With PBEsol on HSE06 geometries, we obtain for Al on Si's site next to a vacancy of Si in diamond cubic Si [Fd-3m] (charge -1, spin 1, about D3d symmetry, nucleus: Si with 3 Si at 2.35 to 2.41 Å and 1 Al at 2.76 Å, with the most spin, mean of 6 alike) (remark: the ground state is unsure) a net spin on the atom (in its Voronoi cell) of 0.138 electrons.
Calculations on Si_i in 4H-silicon carbide (4H polytype, charge -1, spin 1/2, about C1 symmetry, nucleus: Si with 2 C at 1.84 to 1.87 Å and 4 Si at 2.04 to 2.55 Å, part of the defect, 2.04 Å from the atom with the most spin) with r²SCAN on HSE06 geometries (remark: this charge is never the stable one) yield a net spin on the atom (in its Voronoi cell) of 0.020 electrons.